Simulation summary

Q: What does HSE give for SnGeTe<sub>2</sub> [R-3m, No. 166]?
A: The theoretical band gap is 0.35 eV.

Task: estimate the r²SCAN result for a sheet of CoSBr.
Answer: electron affinity 5.57 eV